First-principles data

We ran RPBE on calcium diffusion in the Rh lattice (remark: the same calculation in r2SCAN missed its lab check) and found that its diffusion barrier of the Ca_RhV_Rh pair is 1.67 eV.